First-principles data

Calculations on the reaction C5H7O2* + H2O → Hacac + OH* at a full inhibitor layer of acetylacetone (enol) (bound by Hacac → C5H7O2* + ½ H2; 2.4 per nm²) on bare Pt(111) surface (cell footprint 1.67 nm², gas pressure set to 10 Pa) with transition-state theory on rev-vdW-DF2//r2SCAN+rVV10 (remark: r2SCAN+rVV10 missed its lab check on layers' densities and losses; other bonds change too) yield an Ea for desorption of the gaseous product (Arrhenius, 250 °C) of 0.65 eV and a log10 of the desorption rate constant of the gaseous product in s⁻¹ at 250 °C of 12.1.

With r2SCAN+rVV10, we obtain for the reaction Ru(PhEt)(Et-chd) → Ru(PhEt)* + Et-chd (with further changes of bonds; Ru(PhEt)(Et-chd) = (1-ethyl-1,4-cyclohexadiene)(ethylbenzene)ruthenium) on TiN(111) terminated by a full O overlayer where the next N plane would sit, with one H per three O (simulation cell cross-section 0.93 nm²) (remark: this method missed its lab check on barriers; from a constrained structure, not a true saddle) an energy of the transition state with respect to the separated reactants of -0.10 eV.